Simulation summary

crystal & symmetry & case & lab value & functional & remark & result \\
\hline
WCr2 & I4/mmm & (001) surface, 13.2 Å film & - & PET-OMat-S (machine-learned potential) & - & E$_{surf}$ 3.14 J/m^2 \\
scheelite-type YVO4 & I41/a & neutral Y vacancy, 24-atom cell & undoped YVO4 (I41/amd): band gap = 3.8 eV & DD-r2SCANH & - & computed width of the largest electronic gap close to E$_{F}$ 2.029 eV; computed energy gap between occupied and unoccupied states 1.384 eV; total spin magnetic moment of the cell 3 μ_B; maximum local spin moment 0.497 μ_B \\
Pt$_{3}$RuY$_{4}$ & P4/mmm, #123 & La replacing Y (14-fold site), on 1 of 16 sublattice sites & - & GGA-PBEsol & - & ΔE$_{sub}$ 0.52 eV \\
RhAuCu2 & P4/mmm & - & - & TM & - & N(E) within ~0.2 eV of E$_{F}$ 1.034 states/eV per atom; mean carrier speed at the Fermi energy 2.943 10⁵ m/s \\
Mo$_{4}$S$_{8}$Se$_{2}$Ti & - & neutral vacant S site (site 2 of 8) in a sheet, 30-atom cell, chemical potentials of the pure elements & - & r²SCAN & - & ΔE$_{f}$ 2.81 eV \\
C14 Ir$_{2}$Mg & - & - & - & MACE-MPA-0 (machine-learned potential) & - & E$_{form}$ -0.27 eV per atom \\
MoO$_{6}$TeZn & P2$_{1}$2$_{1}$2, #18 & two-dimensional (2D) nanosheet, 1L & - & r2SCAN+D3(BJ) & - & E$_{vac}$ − E$_{VBM}$ 8.15 eV \\
CdGeSe$_{4}$Tl$_{2}$ & I-42m, #121 & - & band gap = 1.71 eV (tetragonal) & sX-LDA & - & computed band gap E$_{g}$ 1.00 eV \\
MgZnO2 & P2/m & neutral F interstitial, 32-atom cell & - & BLYP & doubtful & total spin magnetic moment of the cell 0.500 μ_B; maximum local spin moment 0.209 μ_B \\
Ag$_{3}$Ga$_{2}$Sr & C2/m, #12 & - & - & PET-OMat-S (machine-learned potential) & without LO-TO splitting & ω$_{max}$(Γ) 207 cm-1 \\
Pd$_{3}$Sc$_{2}$Sn$_{2}$ & R3m, #160 & (11-20) surface, film thickness 6.8 Å & - & LDA & - & work function 3.96 eV \\
Ag$_{8}$MgSn$_{2}$ & C2/m, #12 & (100) surface, film thickness 14.6 Å & - & r²SCAN & - & N(E) within ~0.2 eV of E$_{F}$ 0.283 states/eV per atom \\